N1 Sc2 (P63mc) was studied in vdW-DF-cx, where its ΔHf equals -1.4 eV per atom.
Within r²SCAN, Mo1 Pt3 (P4/mmm) is found to have a ΔHf of -0.3 eV per atom.
Ba2SrMg2As4 (C2/m) was studied in rev-vdW-DF2, where its ΔHf equals -1.0 eV per atom.
Within HSE06, Ir1 Mg1 Tl1 Zr1 (F-43m) is found to have a ΔHf of -0.4 eV per atom.
Within r²SCAN, CaLa2Hg3 (P4/mmm) is found to have a ΔHf of -0.6 eV per atom.
Be1 Li1 P1 (R-3m) was studied in LDA, where its ΔHf equals -0.6 eV per atom.
MnNi5 (Cmmm) was studied in MACE-MPA-0 (machine-learned potential), where its ΔHf equals -0.1 eV per atom.
Al1 As4 B1 Ga1 In1 (Pm) was studied in r²SCAN, where its ΔHf equals -0.2 eV per atom.
Al3 As5 Ga1 Sc1 (Imm2) was studied in SevenNet-0 (machine-learned potential), where its ΔHf equals -0.5 eV per atom.
V2IrCu (P4/mmm) was studied in PBEsol, where its ΔHf equals -0.1 eV per atom.
Sn1 Ti1 Zr2 (P4/mmm) was studied in SCAN+rVV10, where its ΔHf equals -0.4 eV per atom.
Within SevenNet-0 (machine-learned potential), Ir1 Ti1 V2 (F-43m) is found to have a ΔHf of -0.5 eV per atom.
Hf1 Pt1 S3 Te1 (P3m1) was studied in PBEsol (remark: doubtful: it includes the strain energy of another functional's geometry), where its ΔHf equals -0.9 eV per atom.
Within SevenNet-l3i5 (machine-learned potential), Au2InGaSe4 (I-42m) is found to have a ΔHf of -0.3 eV per atom.
Within PBEsol, HgCdSe2 (Pmc21) is found to have a ΔHf of -0.4 eV per atom.
Al1 F6 La1 (Fm-3m) was studied in BEEF-vdW, where its ΔHf equals -4.0 eV per atom.
Pt2 Si1 (Fm-3m) was studied in r²SCAN, where its ΔHf equals -0.8 eV per atom. Measurements on Pt2 Si1 (I4/mmm) find a formation enthalpy of -0.73719 eV/atom.
Within HSE06, MgMnO2 (P4/mmm) (remark: not the ground state) is found to have a ΔHf of -2.3 eV per atom.
Ca1 La1 Pt1 (Cmcm) was studied in optB86b-vdW (remark: doubtful: it includes the strain energy of another functional's geometry), where its ΔHf equals -0.8 eV per atom.
B2 N1 P1 (Pmn21) was studied in PBEsol, where its ΔHf equals -0.4 eV per atom.
Within HSE06, C3 Ga2 Hf5 (R-3m) is found to have a ΔHf of -0.9 eV per atom.
Within LDA, Ir5 Pt3 (P4/mmm) (remark: doubtful: it includes the strain energy of another functional's geometry) is found to have a ΔHf of 0.1 eV per atom.
Within MACE-MPA-0 (machine-learned potential), Ba5 Ga1 (P4/mmm) is found to have a ΔHf of -0.1 eV per atom.
Within HSE06, Co1 Si1 V1 (P-62m) (remark: doubtful: it includes the strain energy of another functional's geometry) is found to have a ΔHf of -0.5 eV per atom.